## magnesium phosphide (#164)
PBE+D3 results
direction-averaged hole mass m$_h$ (harmonic mean): 0.304 m₀

## AgMo (#67)
EAM (force field) results
remark: without LO-TO splitting
ω$_{max}$(Γ): 250 cm-1